hydroxylated bixbyite In2O3(111) with 3.4×10¹⁴ cm⁻² bridging OH groups, reaction O-Ga(NMe2)2* + H2O → O-Ga(NMe2)(OH)* + HNMe2 (co-reactant's ligand exchange; following O-H* + Ga(NMe2)3 → O-Ga(NMe2)2* + HNMe2; the grafted Ga is bonded to two O of the surface), periodic surface cell, 1.78 nm²; r2SCAN+rVV10; transition-state interatomic distance of the H–N bond made in the reaction: 1.29 Å; transition-state interatomic distance of the Ga–O bond made in the reaction: 2.15 Å; d(O–H) at the TS (bond cleaved): 1.22 Å; d(Ga–N) at the TS (bond cleaved): 2.01 Å; lower bound on the imaginary mode frequency at the first-order saddle point: 911 cm-1
hydroxylated h-La2O3(0001) with 10.0 OH/nm², reaction O-H* + O-Ti(NMe2)3* → (O)2Ti(NMe2)2* + HNMe2 (later ligand exchange; following O-H* + Ti(NMe2)4 → O-Ti(NMe2)3* + HNMe2; the grafted Ti is bonded to one O and one OH of the surface), periodic surface cell, 1.20 nm²; r2SCAN+rVV10; transition-state interatomic distance of the H–N bond made in the reaction: 1.29 Å; d(O–H) at the TS (bond cleaved): 1.24 Å; d(Ti–N) at the TS (bond cleaved): 2.19 Å; lower bound on the imaginary mode frequency at the first-order saddle point: 875 cm-1
α-cristobalite SiO2(101) with a single-silanol surface concentration of 4.9 × 10¹⁴ cm⁻², reaction La-O-H* + Sn(NMe2)4 → La-O-Sn(NMe2)3* + HNMe2 (next cycle's ligand exchange; following O-H* + LaCp3 → O-La(C5H5)2* + CpH and then O-La(C5H5)2* + H2O → O-La(C5H5)(OH)* + CpH and then O-La(C5H5)(OH)* + H2O → O-La(OH)2* + CpH; the grafted La is bonded to two O and two OH of the surface), slab area 1.63 nm² per cell; r2SCAN+rVV10 (remark: the reference surface relaxed to a lower form; the starting fragment isn't quite the equation's); TS bond length of the new H-N bond: 1.29 Å; TS bond length of the new Sn-O bond: 3.40 Å; TS bond length of the scissile O-H bond: 1.21 Å; TS bond length of the scissile Sn-N bond: 2.12 Å; saddle-point imaginary-mode frequency (lower bound): 355 cm-1
2×2 In adatom structure of clean InN(000-1), reaction H2(g) → H* + H* (dissociative adsorption; H goes to the N rest atom and H to the In adatom) at an adatom and the nearest rest atom (bare In and bare N), periodic surface cell, 1.30 nm²; r2SCAN+rVV10; transition-state interatomic distance of the H–N bond made in the reaction: 1.54 Å; transition-state interatomic distance of the H–In bond made in the reaction: 2.37 Å; d(H–H) at the TS (bond cleaved): 0.90 Å; lower bound on the imaginary mode frequency at the first-order saddle point: 677 cm-1
m-ZrO2(-111) carrying 2.3 terminal OH/nm², 2.3 bridging OH/nm² and 2.3 H2O/nm², reaction O-H* + Ta(NMe2)5 → O-Ta(NMe2)4* + HNMe2 (first ligand exchange), periodic surface cell, 1.33 nm²; r2SCAN+rVV10; transition-state interatomic distance of the H–N bond made in the reaction: 1.53 Å; transition-state interatomic distance of the Ta–O bond made in the reaction: 2.27 Å; d(O–H) at the TS (bond cleaved): 1.07 Å; d(Ta–N) at the TS (bond cleaved): 2.19 Å; lower bound on the imaginary mode frequency at the first-order saddle point: 83 cm-1